Computed values

With r2SCAN meta-GGA, we obtain for Ca2 Ga4 Mg1 Pt3 (P-4m2) an interband ε2 (0.5 eV) of 100, an interband ε2 (0.75 eV) of 48, an interband ε2 (1 eV) of 34, an interband ε2 (1.25 eV) of 30, an interband ε2 (1.5 eV) of 20 and an interband ε2 (2 eV) of 12. With r2SCAN meta-GGA, we obtain for Pt2 Y3 Zn4 (C2/m) an interband ε2 (0.5 eV) of 88, an interband ε2 (0.75 eV) of 58, an interband ε2 (1 eV) of 39, an interband ε2 (1.25 eV) of 25, an interband ε2 (1.5 eV) of 20 and an interband ε2 (2 eV) of 11. With r2SCAN meta-GGA, we obtain for Al2 Pd1 Pt2 Zn1 Zr3 (Amm2) an interband ε2 (3 eV) of 13 and an interband ε2 (5 eV) of 12. With r2SCAN meta-GGA, we obtain for Mg1 Pd2 Sb1 (P6_3/mmc) an interband ε2 (0.5 eV) of 17, an interband ε2 (0.75 eV) of 13, an interband ε2 (1 eV) of 13, an interband ε2 (1.25 eV) of 14, an interband ε2 (1.5 eV) of 14 and an interband ε2 (2 eV) of 17. Calculations on Sc2CuAu (P4/mmm) with r2SCAN meta-GGA yield an interband ε2 (3 eV) of 7.1 and an interband ε2 (5 eV) of 8.4. With r2SCAN meta-GGA, we obtain for In1 Mo1 Rh2 (P4/mmm) an interband ε2 (0.5 eV) of 36, an interband ε2 (0.75 eV) of 40, an interband ε2 (1 eV) of 43, an interband ε2 (1.25 eV) of 45, an interband ε2 (1.5 eV) of 41 and an interband ε2 (2 eV) of 30. With r2SCAN meta-GGA, we obtain for Cu3Ag (C2/m) an interband ε2 (0.5 eV) of 34, an interband ε2 (0.75 eV) of 16, an interband ε2 (1 eV) of 5.8, an interband ε2 (1.25 eV) of 2.8, an interband ε2 (1.5 eV) of 1.6 and an interband ε2 (2 eV) of 6.0. Calculations on Pt3 Sr4 Zn1 (Pmm2) with r2SCAN meta-GGA yield an interband ε2 (3 eV) of 7.6 and an interband ε2 (5 eV) of 4.5. With r2SCAN+U, we obtain for Cu1 O6 Pt3 (Cmmm) an interband ε2 (3 eV) of 8.5 and an interband ε2 (5 eV) of 6.7. With r2SCAN meta-GGA, we obtain for cementite-type Pd3P an interband ε2 (3 eV) of 9.8 and an interband ε2 (5 eV) of 6.0. With r2SCAN meta-GGA, we obtain for CaAg2Sb2 (Cmcm) an interband ε2 (0.5 eV) of 42, an interband ε2 (0.75 eV) of 25, an interband ε2 (1 eV) of 24, an interband ε2 (1.25 eV) of 17, an interband ε2 (1.5 eV) of 12 and an interband ε2 (2 eV) of 9.3. With r2SCAN meta-GGA, we obtain for Au1 Sb2 Ti6 (P-62m) an interband ε2 (0.5 eV) of 41, an interband ε2 (0.75 eV) of 43, an interband ε2 (1 eV) of 38, an interband ε2 (1.25 eV) of 39, an interband ε2 (1.5 eV) of 28 and an interband ε2 (2 eV) of 20. With r2SCAN meta-GGA, we obtain for BaRhZn2 (R3m) an interband ε2 (0.5 eV) of 92, an interband ε2 (0.75 eV) of 46, an interband ε2 (1 eV) of 26, an interband ε2 (1.25 eV) of 15, an interband ε2 (1.5 eV) of 14 and an interband ε2 (2 eV) of 15. With r2SCAN meta-GGA, we obtain for Cu5Sb2 (Ibam) an interband ε2 (0.5 eV) of 73, an interband ε2 (0.75 eV) of 41, an interband ε2 (1 eV) of 31, an interband ε2 (1.25 eV) of 31, an interband ε2 (1.5 eV) of 22 and an interband ε2 (2 eV) of 25. Calculations on As2 Cr1 Ni1 Sr1 (I-4m2) with r2SCAN meta-GGA yield an interband ε2 (3 eV) of 9.6 and an interband ε2 (5 eV) of 7.2. Calculations on Hf1 Mn1 Rh1 Ti1 (F-43m) with r2SCAN meta-GGA yield an interband ε2 (3 eV) of 22 and an interband ε2 (5 eV) of 18. With r2SCAN+rVV10, we obtain for La3 Se8 Y5 (R-3m) an interband ε2 (0.5 eV) of 14, an interband ε2 (0.75 eV) of 4.4, an interband ε2 (1 eV) of 2.6, an interband ε2 (1.25 eV) of 2.2, an interband ε2 (1.5 eV) of 2.1 and an interband ε2 (2 eV) of 2.6. With r2SCAN meta-GGA, we obtain for Ca2Ir2InAl3 (Cm) an interband ε2 (3 eV) of 9.7 and an interband ε2 (5 eV) of 5.3. Calculations on Ca1 La1 Se1 Te1 (R3m) with r2SCAN+rVV10 yield an interband ε2 (3 eV) of 3.2 and an interband ε2 (5 eV) of 7.4. With r2SCAN+rVV10, we obtain for Ba2 Sb2 Sr1 (P4/mbm) an interband ε2 (0.5 eV) of 8.9, an interband ε2 (0.75 eV) of 5.9, an interband ε2 (1 eV) of 4.0, an interband ε2 (1.25 eV) of 4.8, an interband ε2 (1.5 eV) of 4.3 and an interband ε2 (2 eV) of 6.2. Calculations on B2 Ir5 Mg2 Pt1 (P4/mbm) with r2SCAN meta-GGA yield an interband ε2 (0.5 eV) of 54, an interband ε2 (0.75 eV) of 22, an interband ε2 (1 eV) of 21, an interband ε2 (1.25 eV) of 28, an interband ε2 (1.5 eV) of 25 and an interband ε2 (2 eV) of 26. With r2SCAN meta-GGA, we obtain for Pd6 Sb1 Zn1 (P4/mmm) an interband ε2 (3 eV) of 12 and an interband ε2 (5 eV) of 5.5. With r2SCAN meta-GGA, we obtain for Al3 Hf1 Rh4 (R-3m) an interband ε2 (0.5 eV) of 35, an interband ε2 (0.75 eV) of 24, an interband ε2 (1 eV) of 18, an interband ε2 (1.25 eV) of 17, an interband ε2 (1.5 eV) of 16 and an interband ε2 (2 eV) of 16. Calculations on Ni2 Sc2 Si3 (Cmcm) with r2SCAN meta-GGA yield an interband ε2 (3 eV) of 13 and an interband ε2 (5 eV) of 10. Calculations on Ga3 Pd1 Pt4 Sr2 (P-4m2) with r2SCAN meta-GGA yield an interband ε2 (3 eV) of 11 and an interband ε2 (5 eV) of 5.5. Calculations on Mg1 Rh5 Zn6 (Immm) with r2SCAN meta-GGA yield an interband ε2 (0.5 eV) of 37, an interband ε2 (0.75 eV) of 27, an interband ε2 (1 eV) of 25, an interband ε2 (1.25 eV) of 25, an interband ε2 (1.5 eV) of 26 and an interband ε2 (2 eV) of 19. Calculations on Au1 Cu1 Mg1 Sc1 (F-43m) with r2SCAN meta-GGA yield an interband ε2 (0.5 eV) of 100, an interband ε2 (0.75 eV) of 53, an interband ε2 (1 eV) of 23, an interband ε2 (1.25 eV) of 11, an interband ε2 (1.5 eV) of 7.9 and an interband ε2 (2 eV) of 5.4. Calculations on La1 Pd1 Sc1 (P4/nmm) with r2SCAN meta-GGA yield an interband ε2 (0.5 eV) of 43, an interband ε2 (0.75 eV) of 21, an interband ε2 (1 eV) of 22, an interband ε2 (1.25 eV) of 24, an interband ε2 (1.5 eV) of 20 and an interband ε2 (2 eV) of 20. Calculations on BaMg2Al (Cmcm) with r2SCAN meta-GGA yield an interband ε2 (0.5 eV) of 35, an interband ε2 (0.75 eV) of 27, an interband ε2 (1 eV) of 26, an interband ε2 (1.25 eV) of 25, an interband ε2 (1.5 eV) of 26 and an interband ε2 (2 eV) of 23. With r2SCAN meta-GGA, we obtain for Ag1 Ga5 Zn4 (C2/m) an interband ε2 (3 eV) of 11 and an interband ε2 (5 eV) of 2.4. Calculations on B2 Fe3 Nb1 (Cmmm) with r2SCAN meta-GGA yield an interband ε2 (0.5 eV) of 72, an interband ε2 (0.75 eV) of 61, an interband ε2 (1 eV) of 41, an interband ε2 (1.25 eV) of 32, an interband ε2 (1.5 eV) of 26 and an interband ε2 (2 eV) of 22. With r2SCAN meta-GGA, we obtain for Ca1 Ga3 Sc2 (P4/mmm) an interband ε2 (3 eV) of 14 and an interband ε2 (5 eV) of 6.7.